r2SCAN gives YMgAg (Pnma) a calculated band gap E_g of 0.00 eV.